Computed values

crystal; system; method; remark; result
isolated slab with 4 metal-atom layers built from bulk ferroelectric Pca21 ZrO2 in the (011) orientation; c as the polar axis, 1 O²⁻ taken from the negative surface and placed on the positive one per 1×2 cell of area 76 Å², polarity that of the as-cut slab; r2SCAN on r2SCAN+rVV10 geometries; "not checked against measurements; the film left that phase as it relaxed, and what it became depends on the search; rough, as the bare film leaves this phase"; reaction energy per pair of charges placed on the surfaces, relative to the clean slab (negative if favourable) 2.282 eV
a free-standing (001) film of 4 cation layers cut from tetragonal (P42/nmc) HfO2; indexed on a 3.6 × 3.6 × 5.2 Å cell, with 2 H2O taken up on each face per 25 Å² cell; r2SCAN on r2SCAN+rVV10 geometries; "the same calculation in r2SCAN+rVV10 missed its lab check; the film left that phase as it relaxed, and what it became depends on the search"; ΔE per adsorbed H2O with respect to the clean film (negative when adsorption is favored) -1.417 eV
a free-standing (001) film of 6 cation layers cut from polar orthorhombic (Pca21) Hf0.5Zr0.5O2; polar axis c, Hf and Zr in alternate planes, at +1.5% biaxial strain, with 1 × (OH⁻ added on the positive face and H⁺ added on the negative face) per 27 Å² cell; LDA on r2SCAN+rVV10 geometries; "not checked against measurements; rough, as the bare film leaves this phase"; H2O uptake energy of the bare film, normalised to the number of charge pairs placed on its faces (negative if favourable) -1.171 eV